First-principles data

When Hhfac adsorbed on Rh(100) (Hhfac: hexafluoroacetylacetone (enol)) is calculated with r2SCAN+rVV10//rev-vdW-DF2 (remark: the same calculation in rev-vdW-DF2 missed its lab check on binding energies), the harmonic-oscillator adsorption free energy at 10 Pa, 200 °C is -1.59 eV, the harmonic-oscillator adsorption free energy at 10 Pa, 300 °C is -1.27 eV and the harmonic-oscillator adsorption free energy at 10 Pa, 400 °C is -0.97 eV.